Simulation summary

compound & symmetry & system & theory & remark & result \\
\hline
L21 Pd2ScAl & - & - & RPBE & not checked against measurements; the lattice has imaginary phonons at 295 K in one or more functionals & specific Sharvin conductance, (001) plane 0.676 ×10¹⁵ S/m²; specific Sharvin conductance, (110) plane 0.768 ×10¹⁵ S/m²; specific Sharvin conductance, (111) plane 0.830 ×10¹⁵ S/m²; orientation-averaged ballistic conductance per unit area 0.763 ×10¹⁵ S/m² \\
yttrium palladium silicide YPd2Si2 & I4/mmm, #139 & r2SCAN-relaxed structure & DFT (PBEsol) & - & specific Sharvin conductance, (001) plane 0.825 ×10¹⁵ S/m²; specific Sharvin conductance, (100) plane 0.569 ×10¹⁵ S/m²; specific Sharvin conductance, (110) plane 0.551 ×10¹⁵ S/m²; specific Sharvin conductance, (101) plane 0.631 ×10¹⁵ S/m²; specific Sharvin conductance, (111) plane 0.580 ×10¹⁵ S/m² \\
Y-Ir compound Y3Ir & Pnma, #62 & r2SCAN-optimized geometry with lattice parameters c < a < b & LAK & - & specific Sharvin conductance, (001) plane 0.260 ×10¹⁵ S/m²; specific Sharvin conductance, (100) plane 0.233 ×10¹⁵ S/m²; specific Sharvin conductance, (010) plane 0.240 ×10¹⁵ S/m²; specific Sharvin conductance, (110) plane 0.232 ×10¹⁵ S/m²; specific Sharvin conductance, (101) plane 0.245 ×10¹⁵ S/m²; specific Sharvin conductance, (011) plane 0.255 ×10¹⁵ S/m² \\
scandium gold silicide ScAuSi & P-6m2, #187 & r2SCAN-relaxed structure & DFT (PBEsol) & - & specific Sharvin conductance, (0001) plane 0.0851 ×10¹⁵ S/m²; specific Sharvin conductance, (10-10) plane 0.0912 ×10¹⁵ S/m²; specific Sharvin conductance, (11-20) plane 0.0917 ×10¹⁵ S/m²; specific Sharvin conductance, (10-11) plane 0.0941 ×10¹⁵ S/m² \\
Ta5Ge3 & I4/mcm & r2SCAN structure & LAK & - & specific Sharvin conductance, (001) plane 0.284 ×10¹⁵ S/m²; specific Sharvin conductance, (100) plane 0.231 ×10¹⁵ S/m²; specific Sharvin conductance, (110) plane 0.234 ×10¹⁵ S/m²; specific Sharvin conductance, (101) plane 0.280 ×10¹⁵ S/m²; specific Sharvin conductance, (111) plane 0.277 ×10¹⁵ S/m² \\
Ba-Au compound BaAu2 & P6/mmm, #191 & r2SCAN-relaxed structure & r2SCAN meta-GGA & - & specific Sharvin conductance, (0001) plane 0.201 ×10¹⁵ S/m²; specific Sharvin conductance, (10-10) plane 0.330 ×10¹⁵ S/m²; specific Sharvin conductance, (11-20) plane 0.330 ×10¹⁵ S/m²; specific Sharvin conductance, (10-11) plane 0.299 ×10¹⁵ S/m² \\
Ta-Pd compound TaPd2 & Immm, #71 & r²SCAN geometry, a < b < c setting & LAK & - & specific Sharvin conductance, (001) plane 0.492 ×10¹⁵ S/m²; specific Sharvin conductance, (100) plane 0.910 ×10¹⁵ S/m²; specific Sharvin conductance, (010) plane 0.881 ×10¹⁵ S/m²; specific Sharvin conductance, (110) plane 0.893 ×10¹⁵ S/m²; specific Sharvin conductance, (101) plane 0.895 ×10¹⁵ S/m²; specific Sharvin conductance, (011) plane 0.828 ×10¹⁵ S/m² \\
La3Ga & Pm-3m & r2SCAN structure & HSE06 hybrid DFT & the lattice has imaginary phonons at 295 K in one or more functionals & specific Sharvin conductance, (001) plane 0.647 ×10¹⁵ S/m²; specific Sharvin conductance, (110) plane 0.669 ×10¹⁵ S/m²; specific Sharvin conductance, (111) plane 0.679 ×10¹⁵ S/m² \\
YNiAl & P-62m & r2SCAN structure & r2SCAN meta-GGA & - & specific Sharvin conductance, (0001) plane 0.773 ×10¹⁵ S/m²; specific Sharvin conductance, (10-10) plane 0.446 ×10¹⁵ S/m²; specific Sharvin conductance, (11-20) plane 0.453 ×10¹⁵ S/m²; specific Sharvin conductance, (10-11) plane 0.734 ×10¹⁵ S/m² \\
yttrium palladium germanide YPd2Ge & Pnma, #62 & r2SCAN-relaxed structure, c < b < a & DFT (PBEsol) & - & specific Sharvin conductance, (111) plane 0.229 ×10¹⁵ S/m² \\
calcium indium nitride Ca2InN & Cmcm, #63 & crystal structure from r2SCAN, cell edges a, c, b in order of increasing length & LAK & - & specific Sharvin conductance, (111) plane 0.291 ×10¹⁵ S/m² \\
Ba & Cmcm & r2SCAN structure, axes a < c < b & DFT (PBEsol) & the structure isn't fully relaxed; the lattice has imaginary phonons at 295 K in one or more functionals & specific Sharvin conductance, (111) plane 0.236 ×10¹⁵ S/m² \\